Simulation summary

1. amorphous HfO2 film surface with an areal OH density of 6.7/nm², reaction [C2H5S]* + Hf(NMe2)4 → NMe2* + [C2H5S]Hf(NMe2)3 (Hf(NMe2)4 = tetrakis(dimethylamido)hafnium) at a full inhibitor layer of ethanethiol (bound by EtSH + OH* → C2H5S* + H2O; 3.3 per nm²), less one molecule per cell,, 10 Pa gas pressure, 1.19 nm² cell: transition-state theory on ωB97M-V//r2SCAN+rVV10 (remark: not checked against measurements; an unconfirmed saddle; in the adsorbed product the ligand only bridges to the surface; one patch of a glass that a learned potential made; the separated products may be too high; with estimated vibrations) log10(net TOF / s⁻¹) at 150 °C, without competing reactions -1.8, log10(net TOF / s⁻¹) at 250 °C, without competing reactions -2.8, log10(net TOF / s⁻¹) at 350 °C, without competing reactions -3.5
2. Al interstitial in hydrogenated amorphous silicon carbonitride (a-SiCN:H, 21 at.% H), q = +2, E_F = E_g/2 above the VBM, average of the lowest-energy sites of all cells: r2SCAN+rVV10 on r2SCAN geometries (remark: not checked against measurements; the glass is a bond-switching model; the guest binds to a flaw of the glass in some cells; charge or spin leaves the guest in some cells; the glass settled further in some cells) incorporation energy with respect to bulk Al -0.14 eV, solution energy with a gas-phase Al atom as reference -3.88 eV
3. dissociative electron capture by gaseous SnH3Cl to give SnH3 + Cl⁻: PBE0-D3(BJ)//ωB97X-D3(BJ) (remark: not checked against measurements) thermochemical onset at 0 K 0.40 eV
4. surface reaction CH3CNCH3(ads) → CH3NCCH2(ads) + H(ads) on ScSi(010) with mixed Sc/Si termination (c < a < b): harmonic transition-state theory on r2SCAN+rVV10//rev-vdW-DF2 (remark: the same calculation in rev-vdW-DF2 missed its lab check on barriers; the program warned about an electronic state) decadic logarithm of the forward rate coefficient in s⁻¹ at 200 °C 5.0, decadic logarithm of the forward rate coefficient in s⁻¹ at 300 °C 6.1, decadic logarithm of the forward rate coefficient in s⁻¹ at 400 °C 7.0
5. H/Si(110) at 1 ML coverage (one H atop each surface Si), band of the bend of SiH bonded to three Si (24 modes per cell), lateral cell size 1.3 nm²: GGA-PBEsol (remark: not checked against measurements; rough, from few k-points) in-plane IR intensity per cell (x + y) 6500 km/mol
6. Si dangling bond (backed by two Si and one Ge) with added OH near the interface of HfO2/SiO2 on Si0.75Ge0.25(001) strained to Si, 0.5 Å from interface 1 into the Si0.75Ge0.25, whose upper (001) face abuts SiO2: r²SCAN (remark: one site in one model; shallow levels aren't counted; a lower structure may be missing) q (E_VBM ≤ E_F ≤ E_CBM, Si0.75Ge0.25) 0.00 e
7. one molecule of CH4 on a freestanding graphene monolayer missing two fused six-membered rings (10 atoms), with one hydrogen atom on each of the 8 pore-edge atoms: HSE06-D3(BJ) on r2SCAN+rVV10 geometries (remark: r2SCAN+rVV10 missed its lab check on the few such cases measured; partly strain, at r2SCAN+rVV10's lattice constant) energy at the translocation transition state relative to the isolated gas species and membrane 0.55 eV, ΔE‡ for passage through the sheet from the physisorption well 0.70 eV
8. free-standing (112)-oriented anatase TiO2 film (I41/amd, 6 cation layers thick), adsorbate-free: one-shot HSE06 on r2SCAN+rVV10 orbitals and geometries (remark: not checked against measurements) E_surf (mean of both faces) 0.86 J/m2
9. cubic boron nitride, silicon interstitial (Si_i): r2SCAN with HSE06 band edges (remark: a lower state may be missing; the guest may have taken a host atom's site; an unsure finite-size correction; the host's gap may be too narrow) (4+/2+) transition level above the valence band 1.00 eV, (4+/2+) transition level below the conduction band 4.79 eV, (2+/0) transition level above the valence band 2.98 eV, (2+/0) transition level below the conduction band 2.81 eV
10. (101) face of low cristobalite (SiO2) bearing 4.9 F atoms per nm², etch step (*O)3SiF + ClF3(g) → (*O)2SiF2 + *OClF2 (ClF3 breaking the Si-O back bond), periodic slab with a lateral area of 1.63 nm²: transition-state theory on HSE06-D3(BJ)//r2SCAN+rVV10 with a ωB97M-V cluster correction (remark: r2SCAN+rVV10 missed its lab check on barriers; a lower path may exist) log₁₀[r(1 Torr, 25 °C)/s⁻¹] for reaction from the gas phase (r per free site) -13.7, log₁₀[r(1 Torr, 250 °C)/s⁻¹] for reaction from the gas phase (r per free site) -7.6, log₁₀[r(1 Torr, 600 °C)/s⁻¹] for reaction from the gas phase (r per free site) -4.1, log10 k (k in s⁻¹, reaction from the adsorbed state, 25 °C) -5.9, log10 k (k in s⁻¹, reaction from the adsorbed state, 250 °C) 1.4
11. monoclinic HfO2(010) between TiN(001) electrodes with 7.5 more O per nm², Al on N's site (in the electrode's outer plane; nearest its centre are Al at 0.0 Å, O at 1.8 Å and N at 2.0 Å) in a stack: PBEsol on r2SCAN geometries (remark: atoms' shifts narrowly missed their lab check; one small model of the interface; includes a wider rearrangement of the stack; atoms move off their sites) defect-induced initial-state Ti 2p core-level shift for one atom 3.3 Å from the defect center -0.08 eV, defect-induced initial-state Hf 4f core-level shift for one atom 3.4 Å from the defect center 0.62 eV, defect-induced initial-state Ti 2p core-level shift for one atom 3.4 Å from the defect center 0.10 eV
12. a-InGaZnO4 (cooling rate 3 K/ps), H atom (neighbours Ga at 1.61 Å (which has 3 O), Zn at 1.72 Å (3 O); nearest O at 2.54 and 2.77 Å) at an O vacancy holding one H (charge +1; as H on metal; the missing O was bonded to 2 Ga and 1 Zn; nearest metals Ga at 1.7 Å, Zn at 1.8 Å, Ga at 2.1 Å, Zn at 3.6 Å and In at 3.6 Å): HSE06 on r2SCAN geometries (remark: such values missed their lab check, which had only other elements; a learned potential made the glass; includes a lasting rearrangement of the glass) ²H quadrupole coupling constant C_Q 0.102 MHz, quadrupole asymmetry parameter η 0.11
13. the reaction CHNH* → HCN* + H* on Ru(10-15): harmonic transition-state theory on optB88-vdW//rev-vdW-DF2 (remark: the same calculation in rev-vdW-DF2 missed its lab check on barriers) decadic logarithm of the forward rate coefficient in s⁻¹ at 200 °C 3.4, decadic logarithm of the forward rate coefficient in s⁻¹ at 300 °C 5.2, decadic logarithm of the forward rate coefficient in s⁻¹ at 400 °C 6.4, log10 of the backward rate constant in site⁻¹ s⁻¹ at 300 °C and unit coverages 0.5
14. the aqueous cleavage of the P-O bond of PO(OH)2-OSi(OH)3 (a cluster model of phosphosilicate glass) by water, 3 further explicit waters, in pure water, associative path: B3LYP-D4/C-PCM (remark: this method missed its lab check) free energy difference at 25 °C between the two points that fix the ωB97M-V barrier (upper minus lower) 158.0 kJ mol⁻¹
15. dissociative electron ionisation of an isolated HfCl(OH)2 molecule into HfCl(OH)⁺, neutral OH and 2 outgoing electrons: ωB97M-V//ωB97X-D3(BJ) (remark: not checked against measurements) thermochemical onset at 0 K 12.62 eV
16. monoclinic (P21/c) ZrO2 with C on 6.25% of the cation sites, stress-free, one quasi-random Zr30C2O64 cell: DFT-LDA (remark: not checked against measurements) ΔE vs. Pca2_1 -40.5 meV per formula unit
17. NH2/NH-terminated β-Si3N4(0001) (6.0 NH2 nm⁻², 6.0 NH nm⁻²), band of the symmetric C-H stretch of CH2 bonded to C and Si (one mode per cell) at the reacting site after the step N-H* + Si(nPr)Cl3 → N-Si(nPr)Cl2* + HCl, lateral cell size 1.5 nm²: GGA-PBEsol (remark: not checked against measurements; the product may have lower forms; rough, from few k-points) in-plane IR intensity per cell (x + y) 5.9 km/mol
18. H2* on W(110): RPBE//rev-vdW-DF2 (remark: the same calculation in rev-vdW-DF2 missed its lab check) energy of adsorption (negative = exothermic) -0.25 eV
19. silicon carbodiimide nitride (#41), substitutional arsenic on the carbon site (AsC): r2SCAN with HSE06 band edges (remark: a further charge may be stable; this method missed its lab check) highest stable charge q 0.00 e, lowest stable charge state q -1 e
20. bare monoclinic WO3(001), ordered monolayer of the thiol C12H23F3S (R-SH → RS* + H*, R = 12,12,12-trifluorododecyl, H* on a surface anion), 1.84 molecules per nm², 1 per cell: BEEF-vdW on rev-vdW-DF2 geometries (remark: this kind of calculation missed its lab check; such changes were mostly too negative; protons moved, so the layer isn't quite the equation's product) work function shift ΔΦ on coating (vacuum-level step, excluding band bending) -1.05 eV
21. V_O with added N near the a-Al2O3/a-InGaZnO4 interface, z = 0.7 Å into amorphous InGaZnO4, with z = 0 at interface 2: r²SCAN (remark: one site in one model; a lower structure may be missing; not checked against measurements) E_bind of N (isolated-atom reference, positive = stable against loss of the atom), E_F at mid-gap of amorphous InGaZnO4 2.72 eV, E_bind of N (isolated-atom reference, positive = stable against loss of the atom), E_F at the amorphous InGaZnO4 CBM 3.96 eV
22. clean MgO(100) surface, Ti atom (bonded to 4 N, and to O of the surface) of intact adsorbed Ti(NMe2)4, adsorbed at an areal density of 0.71/nm²: PBEsol ΔSCF on r2SCAN+rVV10 geometries (remark: not checked against measurements; less sure for a transition metal in a compound) core-level Ti 2p3/2 binding-energy shift (relative to Ti bonded to 4 N in gaseous Ti(NMe2)4) 0.08 eV
23. polar orthorhombic (Pca21) HfO2 with Al on 6.25% of the cation sites and compensating vacancies on 1.56% of the O sites, (001) film at +2% biaxial strain, one quasi-random Hf30Al2O63 cell, lowest unconstrained path found for polarization reversal in 32 formula units: r2SCAN+rVV10 (remark: not checked against measurements; the path passes a structure below both polar states; its saddle is one of uniform reversal) polarisation switching barrier 32.9 meV per formula unit
24. Rh(CO)⁺ + SiH3 dissociation channel of isolated Rh(SiH3)(CO)⁺: ωB97M-V//ωB97X-D3(BJ) (remark: not checked against measurements; unsure, as CCSD(T) disagrees) reaction energy for dissociation at 0 K 2.77 eV
25. gaseous TiHF, name: fluorohydridotitanium: ωB97M-V//ωB97X-D3(BJ) (remark: not checked against measurements; spin-contaminated) VEA 0.64 eV
26. gas-phase reaction TaCl5 + H2O → TaCl4(OH) + HCl: CCSD(T)//PBE0-D3(BJ) (remark: not checked against measurements) ΔH_rxn at 298 K -9.3 kJ mol⁻¹
27. β-gallia (#12), vacancy–vacancy defect pair (VO–VO), 3-fold Ga-coordinated O site (mean distance 1.91 Å) and 4-fold Ga-coordinated O site (mean distance 2.01 Å), total magnetic moment 1 μB for q = +3 and 0 μB for q = +2, metastable configuration for q = +2: HISS (remark: one charge is never the lowest (negative U); the pair isn't bound at some charges; such values missed their lab check) emission bandwidth at 0 K for electron capture by a center of charge +3 0.47 eV
28. periodically repeated stack of (100)-oriented TiO2 and ZrO2 layers on a common anatase lattice, 1 and 1 cation planes in turn, stress-free, space group P21/m, the ideal anatase cell's axes: r2SCAN+rVV10 (remark: not checked against measurements) a-axis lattice constant 3.916 angstrom, b 3.844 angstrom, lattice constant c 10.136 angstrom, volume per formula unit 38.08 Å3, max(abs(α − 90°), abs(β − 90°), abs(γ − 90°)) 3.4 °
29. halite-type AlN with scandium replacing 16.7% of the host cations, cell and ions relaxed to zero stress, single Al40Sc8N48 SQS cell: r2SCAN+rVV10 (remark: this method missed its lab check) energy relative to the wurtzite phase 194.5 meV per formula unit
30. gallium(III) nitride, boron–boron defect pair (BGa–BGa), charge +1, spin 1/2, about C1 symmetry, nucleus: Ga with 4 N at 1.94 to 2.00 Å, 3.26 Å from the atom with the most spin: PBEsol on HSE06 geometries (remark: the isotropic part lacks core polarization) isotropic hyperfine parameter a(⁶⁹Ga) -12.8 MHz, ⁶⁹Ga anisotropic hyperfine parameter b (A∥ = a + 2b) 0.59 MHz
31. gas-phase reaction HfCpCl3 + C6H5OH → Hf(OC6H5)CpCl2 + HCl, second reactant: a molecular model of a phenolic hydroxyl; surface modeled: an oxidised carbon mask, or a resist: PBE0-D3(BJ)//ωB97X-D3(BJ) (remark: not checked against measurements) activation enthalpy ΔH‡ at 298 K for the singlet pathway from isolated reactants 18.2 kJ mol⁻¹
32. halite-type AlN with indium replacing 25% of the host cations, cell and ions relaxed to zero stress, single Al36In12N48 SQS cell: r²SCAN (remark: the same calculation in r2SCAN+rVV10 missed its lab check) energy relative to the wurtzite phase 463.1 meV per formula unit